Calculated properties

Within DFT-HSE06, Ba7YAu2Ga2 (No. 139) (close pair) (remark: doubtful: it includes the strain energy of another functional's geometry) is found to have a pair interaction energy (negative = attractive) of 0.054 eV.

Zr2Ta2Se7S (No. 6) (close pair) was studied in HSE06+D3(BJ) (remark: doubtful: it includes the strain energy of another functional's geometry), where its pair interaction energy (negative = attractive) equals -0.001 eV.

Within DFT-r2SCAN, Ga4Al4ON7 (No. 160) (middle pair) (remark: doubtful) is found to have a pair interaction energy (negative = attractive) of 0.331 eV.

Within DFT-PBEsol, Ge8Ru2AsP7 (P1) (close pair) (remark: doubtful: the reference from which the result counts may be unsound) is found to have a pair interaction energy (negative = attractive) of 0.021 eV.

Within DFT-r2SCAN, Cu10In5B5As2S18 (No. 1) (far pair) is found to have a pair interaction energy (negative = attractive) of 0.034 eV.

Within DFT-PBEsol, Au8CdCu5Zn2 (No. 8) (far pair) (remark: doubtful) is found to have a pair interaction energy (negative = attractive) of -0.265 eV.

Hf7TiZn2Ge2C4 (No. 156) (middle pair) was studied in PET-MAD-S 1.6 (machine-learned potential), where its pair interaction energy (negative = attractive) equals -0.062 eV.

Within rMS-RPBEl, Zr5TaCoGa2 (No. 8) (close pair) (remark: doubtful: it includes the strain energy of another functional's geometry) is found to have a pair interaction energy (negative = attractive) of 0.376 eV.

Rh4LiSn7 (C2/m) (close pair) was studied in BLYP (remark: doubtful: it includes the strain energy of another functional's geometry), where its pair interaction energy (negative = attractive) equals 0.148 eV.

In6Ga12As3Bi2Sb13 (No. 157) (middle pair) was studied in TPSS (remark: doubtful: it includes the strain energy of another functional's geometry), where its pair interaction energy (negative = attractive) equals -0.054 eV.

InAlGa6Sb8 (No. 6) (close pair) was studied in DFT-PBEsol, where its pair interaction energy (negative = attractive) equals -0.007 eV.

Bi2Fe4SO8 (No. 6) (middle pair) was studied in DFT-PBEsol (remark: not the ground state; doubtful), where its pair interaction energy (negative = attractive) equals -2.094 eV.

Within DFT-HSE06, Si10C9Br (No. 8) (far pair) (remark: doubtful: it includes the strain energy of another functional's geometry) is found to have a pair interaction energy (negative = attractive) of -0.455 eV.

Co6Al5CdSi3 (No. 157) (middle pair) was studied in DFT-HSE06 (remark: doubtful: it includes the strain energy of another functional's geometry), where its pair interaction energy (negative = attractive) equals -0.234 eV.

Pd7WAl16 (No. 123) (far pair) was studied in AM05 (remark: doubtful: it includes the strain energy of another functional's geometry), where its pair interaction energy (negative = attractive) equals -0.154 eV.

Within DFT-r2SCAN, Mg2Cr2Fe4B7C (No. 42) (middle pair) (remark: doubtful: it includes the strain energy of another functional's geometry) is found to have a pair interaction energy (negative = attractive) of 0.250 eV.

YZr5Ti6Ir6 (No. 8) (middle pair) was studied in SevenNet-l3i5 (machine-learned potential) (remark: doubtful: the cell, or its vacuum, may be too small for this result), where its pair interaction energy (negative = attractive) equals 0.013 eV.

Within DFT-r2SCAN, Cd5InHg2Zn4S12 (P3m1) (far pair) (remark: doubtful: the reference from which the result counts may be unsound) is found to have a pair interaction energy (negative = attractive) of 0.039 eV.

Ag4Te11SI4 (No. 1) (far pair) was studied in AM05 (remark: doubtful: it includes the strain energy of another functional's geometry), where its pair interaction energy (negative = attractive) equals -0.047 eV.

LiPb5Cd2Te8 (P1) (close pair) was studied in DFT-HSE06 (remark: doubtful: it includes the strain energy of another functional's geometry), where its pair interaction energy (negative = attractive) equals 0.346 eV.

Nb9Te16Se2 (No. 1) (close pair) was studied in SCAN+rVV10 (remark: doubtful: it includes the strain energy of another functional's geometry), where its pair interaction energy (negative = attractive) equals -0.086 eV.

Within BEEF-vdW, Sr6Au9Ag3Al10Cd2 (No. 3) (close pair) (remark: doubtful: it includes the strain energy of another functional's geometry) is found to have a pair interaction energy (negative = attractive) of 0.018 eV.

TaPd11Sn4 (P4/mmm) (middle pair) was studied in DFT-r2SCAN, where its pair interaction energy (negative = attractive) equals -0.049 eV.

Ta2Mo2Si2BC5 (No. 156) (far pair) was studied in DFT-r2SCAN (remark: doubtful: the cells may differ in a second way, such as a distortion that only some of them made, so their differences needn't come from the stated change), where its pair interaction energy (negative = attractive) equals 0.264 eV.

Within r2SCAN-L, CdIn5Ga2As6Sb2 (No. 8) (middle pair) (remark: doubtful: it includes the strain energy of another functional's geometry) is found to have a pair interaction energy (negative = attractive) of -0.021 eV.

Within DFT-r2SCAN, YHf5In8 (No. 8) (middle pair) (remark: doubtful: the result may have an error that comes from the set-up or the analysis) is found to have a pair interaction energy (negative = attractive) of -0.173 eV.

Cs7KCd4Pb4 (No. 8) (close pair) was studied in DFT-HSE06 (remark: doubtful), where its pair interaction energy (negative = attractive) equals 0.045 eV.

Ca2Mg25Sc18Ru9 (No. 8) (close pair) was studied in optPBE-vdW (remark: doubtful: it includes the strain energy of another functional's geometry), where its pair interaction energy (negative = attractive) equals 0.324 eV.

Within optPBE-vdW, Mg4Pd9AuP4 (No. 8) (close pair) (remark: doubtful: it includes the strain energy of another functional's geometry) is found to have a pair interaction energy (negative = attractive) of 0.713 eV.

Mo3ScCo8 (P-1) (middle pair) was studied in HSE12s (remark: doubtful: it includes the strain energy of another functional's geometry), where its pair interaction energy (negative = attractive) equals -22.66 eV.

Within DFT-r2SCAN, Ti6O11Cl (No. 8) (far pair) (remark: doubtful: the reference from which the result counts may be unsound) is found to have a pair interaction energy (negative = attractive) of 1.478 eV.

Rb5SrK2Zn4Ge4 (No. 1) (close pair) was studied in PBEsol+D3(BJ) (remark: doubtful: it includes the strain energy of another functional's geometry), where its pair interaction energy (negative = attractive) equals -0.186 eV.